* clean copper (111) surface, reaction C4H9S* → C4H8S + H* at a full inhibitor layer of diethyl sulfide (bound by Et2S → C4H9S* + ½ H2; 2.7 per nm²), A = 1.48 nm² per cell: RPBE//r2SCAN+rVV10 (remark: r2SCAN+rVV10 missed its lab check on layers' densities and losses) energy barrier 1.19 eV, energy of reaction to the adsorbed products 0.29 eV, ΔE_rxn to the separated products -0.38 eV, by-product desorption energy -0.67 eV
* rutile SnO₂(110), hydroxylated (terminal OH: 4.7 nm⁻², bridging OH: 4.7 nm⁻²), reaction Ru(tmm)(CO)3 → Ru(tmm)(CO)2* + CO (Ru(tmm)(CO)3 = tricarbonyl(trimethylenemethane)ruthenium) at a full inhibitor layer of (dimethylamino)trimethylsilane (bound by SiMe3(NMe2) + H* → SiC3H9* + C2H7N; 2.3 per nm²), less one molecule per cell,, A = 1.29 nm² per cell: HSE06-D3(BJ)//r2SCAN+rVV10 (remark: not checked against measurements; an unconfirmed saddle; sensitive to the slab's thickness) transition-state energy relative to the separated reactants 1.09 eV, activation energy from the adsorbed state 1.85 eV, increase in TS energy caused by the inhibitor, relative to the uninhibited surface, each at its best site 0.03 eV
* clean c-TaN(100), distorted, reaction hexyne → C6H9* + H* (by C-H scission, with the H going to the surface's N; hexyne = 3-hexyne), A = 1.54 nm² per cell: r2SCAN+rVV10 (remark: a structure isn't fully relaxed; the ideal slab's distortion is peculiar to this cell) transition-state Bader charge of the reacting Ta atom 1.95 e, transition-state Bader charge of the reacting N atom -1.73 e, transition-state Bader charge of the reacting C atom -0.39 e, transition-state Bader charge of the reacting H atom 0.34 e
* clean ruthenium (0001) surface, reaction Hf(NMe2)4 → Hf(NMe2)3* + NMe2* (Hf(NMe2)4 = tetrakis(dimethylamido)hafnium) at a full inhibitor layer of CF3C2H4SH (bound by CF3C2H4SH → C3H4SF3* + ½ H2; 5.7 per nm²), at a gas pressure of 10 Pa, in a 1.57 nm² simulation cell: transition-state theory on rev-vdW-DF2//r2SCAN+rVV10 (remark: not checked against measurements; a surface atom is drawn up, over an unknown barrier; from a constrained structure, not a true saddle; the final products' energy is unknown; the inhibitors move aside, over an unknown barrier; with estimated vibrations) common logarithm of the net per-site reaction rate in s⁻¹ at 150 °C, competition from other reactions ignored -90.8, common logarithm of the net per-site reaction rate in s⁻¹ at 250 °C, competition from other reactions ignored -74.8, common logarithm of the net per-site reaction rate in s⁻¹ at 350 °C, competition from other reactions ignored -63.8
* native cobalt oxide, modelled as wurtzite CoO(0001) with 5.7 bridging OH/nm², reaction C2H5O* + H2O → EtOH + OH* at a full inhibitor layer of ethanol (bound by EtOH + OH* → C2H5O* + H2O; 5.7 per nm²), A = 1.40 nm² per cell: optB88-vdW//r2SCAN+rVV10 (remark: r2SCAN+rVV10 missed its lab check on layers' densities and losses; includes a rearrangement of the surface; the reference surface relaxed to a lower form; this method nearly closes the oxide's gap) activation energy from the adsorbed state 0.60 eV
* amorphous Al₂O₃ surface with an OH density of 7.2 nm⁻², (cyclopentadienyl)indium adsorbed on a full inhibitor layer of aniline (bound by aniline + OH* → C6H6N* + H2O; 4.5 per nm²), less one molecule per cell,, at a gas pressure of 10 Pa, in a 1.11 nm² simulation cell: transition-state theory on HSE06-D3(BJ)//r2SCAN+rVV10 (remark: not checked against measurements; one patch of a glass that a learned potential made; the slab has a lower form; with estimated vibrations) common logarithm of the fraction of sites occupied by the intact molecule at equilibrium at 250 °C, disregarding reactions -8.3
* clean tungsten (110) surface, tricarbonyl(cycloheptatriene)molybdenum adsorbed on a full inhibitor layer of butylphosphonic acid (bound by BuPO3H2 → PC4H10O3* + ½ H2; 5.4 per nm²), at a gas pressure of 10 Pa, in a 1.48 nm² simulation cell: transition-state theory on rev-vdW-DF2//r2SCAN+rVV10 (remark: not checked against measurements; with estimated vibrations) common logarithm of the fraction of sites occupied by the intact molecule at equilibrium at 250 °C, disregarding reactions -9.6
* surface-hydroxylated (1̄11)-oriented monoclinic HfO₂ carrying 2.3 terminally bound and 2.3 bridged OH per nm², reaction O-H* + RuCp2 → O-Ru(C5H5)* + CpH (RuCp2 = bis(cyclopentadienyl)ruthenium), A = 1.31 nm² per cell: optB88-vdW//r2SCAN+rVV10 (remark: not checked against measurements; the reference surface relaxed to a lower form) energy of the adsorbed products relative to the separated reactants 0.41 eV, ΔE, separated reactants → separated products 1.86 eV, E(separated products) − E(separated reactants), with the surface annealed 0.69 eV, by-product desorption energy 1.45 eV
* amorphous SiO₂ surface with an OH density of 4.1 nm⁻², MoO2Cl2 adsorbed on a full inhibitor layer of phenylphosphonic acid (bound by PhPO3H2 + OH* → PC6H6O3* + H2O; 3.4 per nm²), A = 1.45 nm² per cell: ωB97M-V//r2SCAN+rVV10 (remark: not checked against measurements; one patch of a glass that a learned potential made; the slab has a lower form) adsorption energy for molecular (undissociated) adsorption, negative if favourable -1.26 eV
* clean cobalt (0001) surface, reaction C2H5O* + H2O → EtOH + OH* at a full inhibitor layer of ethanol (bound by EtOH → C2H5O* + ½ H2; 5.4 per nm²), A = 1.47 nm² per cell: RPBE//r2SCAN+rVV10 (remark: r2SCAN+rVV10 missed its lab check on layers' densities and losses; includes a rearrangement of the surface; the top comes before the co-reactant splits) activation energy from the adsorbed state 0.14 eV
* bare Mo(110), reaction MoO2Cl2 → MoOCl2* + O* at a full inhibitor layer of pinacolborane (bound by HBpin → BC6H12O2* + ½ H2; 2.6 per nm²), 1.54 nm² cell: optB88-vdW//r2SCAN+rVV10 (remark: not checked against measurements; from a constrained structure, not a true saddle; the top may be a constrained point on the way into the layer) transition-state energy relative to the separated reactants 0.64 eV, increase in TS energy caused by the inhibitor, relative to the uninhibited surface, each at its best site 5.27 eV
* bare TiN(100), RuO4 adsorbed on a full inhibitor layer of methanethiol (bound by MeSH → CH3S* + ½ H2; 6.2 per nm²), 1.78 nm² cell: rev-vdW-DF2//r2SCAN+rVV10 (remark: not checked against measurements) adsorption energy for molecular (undissociated) adsorption, negative if favourable -1.45 eV
* amorphous TiO2 with 4.1 OH per nm², carrying the product of O-H* + Mo(PhEt)2 → O-Mo(PhEt)(PhEt·H)*, reaction Mo(PhEt)(PhEt·H)* + H2 → MoH(PhEt)* + PhEt·H2, 1.46 nm² cell: optB88-vdW//r2SCAN+rVV10 (remark: not checked against measurements; one patch of a glass that a learned potential made; other bonds change too; the precursor's own reaction is doubtful) energy of the adsorbed products relative to the separated reactants 0.59 eV, ΔE, separated reactants → separated products 1.45 eV, by-product desorption energy 0.86 eV
* bare Mo(110) versus hydroxylated rutile SnO2(110), with 4.7 terminal OH and 4.7 bridging OH per nm², initial uptake of MoF6 with no inhibitor, precursor at 10 Pa: transition-state theory on r2SCAN+rVV10 (no better than guessing on published processes) (remark: this method missed its lab check on sticking probabilities; first steps on ideal surfaces, not a film's selectivity; this approach missed its lab check on selectivity; uptake on Mo(110) may be too high) log10 of the uptake rate ratio of Mo(110) to SnO₂ at 250 °C 0.2, log10 of the uptake rate ratio of Mo(110) to SnO₂ at 400 °C 0.9, log10 of the uptake rate ratio of Mo(110) to SnO₂ at 550 °C 1.5
* hydroxylated (0001) surface of hexagonal La₂O₃ with 10.0 OH groups per nm², reaction O-H* + Ru(tmm)(CO)3 → O-Ru(CO)3(tmm·H)* (Ru(tmm)(CO)3 = tricarbonyl(trimethylenemethane)ruthenium), A = 1.20 nm² per cell: HSE06-D3(BJ)//r2SCAN+rVV10 (remark: r2SCAN+rVV10 missed its lab check on barriers; the saddle may be that of another motion; the slab has a lower form; the surface has many forms, and lower ones may exist) transition-state energy relative to the separated reactants 0.12 eV
* a-Si₃N₄ surface at coverages of 4.3 nm⁻² for F and 4.3 nm⁻² for NH, reaction N-H* + Ru(PhEt)(Et-chd) → N-Ru(Et-chd)(PhEt·H)* (Ru(PhEt)(Et-chd) = (1-ethyl-1,4-cyclohexadiene)(ethylbenzene)ruthenium), A = 1.16 nm² per cell: ωB97M-V//r2SCAN+rVV10 (remark: r2SCAN+rVV10 missed its lab check on barriers; a higher saddle may lie on the way; a lower path may exist; its edge-sharing tetrahedra may be unusually reactive; one patch of a glass that a learned potential made; the slab has a lower form) transition-state energy relative to the separated reactants 1.70 eV
* clean C54-TiSi₂(001), reaction MoCl5 → MoCl4* + Cl* at a full inhibitor layer of ethanol (bound by EtOH → C2H5O* + H*; 5.1 per nm²), less one molecule per cell,, at a gas pressure of 10 Pa, in a 1.57 nm² simulation cell: transition-state theory on optB88-vdW//r2SCAN+rVV10 (remark: not checked against measurements; from a constrained structure, not a true saddle; the inhibitors move aside, over an unknown barrier; the slab has a lower form; the top may be a constrained point on the way into the layer; with estimated vibrations) common logarithm of the net per-site reaction rate in s⁻¹ at 250 °C, competition from other reactions ignored -0.6, common logarithm of the net per-site reaction rate in s⁻¹ at 400 °C, competition from other reactions ignored 2.5, common logarithm of the net per-site reaction rate in s⁻¹ at 550 °C, competition from other reactions ignored 2.8
* amorphous Ta2O5 with 4.7 OH per nm², carrying the product of O-H* + MoOF4 → O-MoOF3* + HF, reaction MoOF3* + H2 → MoHOF2* + HF, 1.27 nm² cell: rev-vdW-DF2//r2SCAN+rVV10 (remark: not checked against measurements; one patch of a glass that a learned potential made; the precursor's own reaction is doubtful; the slab has a lower form) energy of the adsorbed products relative to the separated reactants 1.12 eV, ΔE, separated reactants → separated products 1.45 eV, by-product desorption energy 0.34 eV
* Si(100)-(2×1), with one H on each dimer atom, carrying the product of Si-H* + MoO2Cl2 → Si-MoO2Cl* + HCl (with one of its O inserted into a bond of the surface), reaction MoOCl(μ-O)* + H2 → MoHO(μ-O)* + HCl, 1.18 nm² cell: r2SCAN+rVV10 (remark: not checked against measurements; a structure isn't fully relaxed; the precursor's own reaction is doubtful) energy of the adsorbed products relative to the separated reactants 0.94 eV, ΔE, separated reactants → separated products 1.53 eV
* Cu₂O(100) slab with 5.6 bridge-bonded OH per nm² (native Cu oxide model), reaction [C5H7O2]* + HfCl4 → Cl* + [C5H7O2]HfCl3* at a full inhibitor layer of acetylacetone (enol) (bound by Hacac + OH* → C5H7O2* + H2O; 2.8 per nm²), less one molecule per cell,, A = 1.43 nm² per cell: HSE06-D3(BJ)//r2SCAN+rVV10 (remark: not checked against measurements; in the adsorbed product the ligand only bridges to the surface) energy of the adsorbed products relative to the separated reactants -1.59 eV
* disordered RuO₂ layer on Ru(0001), with 3.8 OH per nm² (a model of ruthenium's native oxide), H2O adsorbed on a full inhibitor layer of butanethiol (bound by BuSH + OH* → C4H9S* + H2O; 3.8 per nm²), at a gas pressure of 10 Pa, in a 1.57 nm² simulation cell: transition-state theory on r2SCAN+rVV10 (remark: this method missed its lab check on layers' densities and losses; its electronic state is in doubt; one patch of a glass that a learned potential made) common logarithm of the fraction of sites occupied by the intact molecule at equilibrium at 250 °C, disregarding reactions -4.2